Calculated properties

Formula  Functional  Remark  Isochoric specific heat capacity from harmonic phonons at 500 K [kJ/(kg K)]  Isochoric specific heat capacity from harmonic phonons at 600 K [kJ/(kg K)]
non-crystalline Se-Ge-As (30 at.% Ge and 25 at.% As, balance Se)  r2SCAN+rVV10  a learned potential made the glass  0.321  0.323